First-principles data

PET-OMat-S (machine-learned potential) run on VGeSi (space group Fdd2), +1.5% uniaxial strain along [100] finished: E_strain = 2.272 meV atom⁻¹, uniaxial stress (tension positive) = 3.457 GPa
r2SCAN+D3(BJ) run on 2H-SnS2 (space group P-3m1), -2.4% biaxial strain in the (0001) plane, other dimensions held finished: E_strain = 15.02 meV atom⁻¹, mean in-plane stress σ∥ (positive = tensile) = -4.600 GPa
PBEsol run on Cs2Ni3P2I2 (space group Fmm2), +0.5% biaxial strain in the (100) plane finished: E_strain = 0.075 meV atom⁻¹, mean in-plane stress σ∥ (positive = tensile) = 0.133 GPa
TPSS run on zincblende SiGe, +5.4% shear strain between [110] and [001] finished: E_strain = 13.68 meV atom⁻¹, τ = 3.712 GPa
LDA run on Ti2SeS (space group Pmm2), +1.2% biaxial strain in the (010) plane finished: E_strain = 3.912 meV atom⁻¹, mean in-plane stress σ∥ (positive = tensile) = 3.678 GPa
PET-OMat-S (machine-learned potential) run on Hf3Ti2Ga3 (space group P6_3/mcm), +1.6% biaxial strain in the (0001) plane finished: E_strain = 8.209 meV atom⁻¹, mean in-plane stress σ∥ (positive = tensile) = 4.321 GPa
GFN1-xTB (tight binding) run on delta′-dititanium nitride (space group I4_1/amd), -2.4% biaxial strain in the (001) plane, other dimensions held finished: E_strain = 18.43 meV atom⁻¹, mean in-plane stress σ∥ (positive = tensile) = -11.66 GPa
GFN1-xTB (tight binding) run on hexagonal-diamond Ge (space group P63/mmc), +2.4% uniaxial strain along [11-20], other dimensions held finished: E_strain = 4.669 meV atom⁻¹, uniaxial stress (tension positive) = 2.578 GPa